First-principles data

Within r2SCAN+rVV10, a surface Mo atom (bonded to O and 10 Mo, and to C of the adsorbate; 0.9 Å below the adsorbate-free surface's top heavy atom) beside intact adsorbed 1,3-dimethylimidazol-2-ylidene on Mo(110)-(2×1)-O (θ = 1/2, 3-fold hollow sites) (coverage 0.89 per nm²) is found to have a d(Mo–O) of 2.09 angstrom, a minimum Mo–Mo bond length of 2.59 angstrom, a d<sub>max</sub>(Mo–Mo) of 3.36 angstrom and a Mo(surface)-C(adsorbate) bond distance of 2.30 angstrom.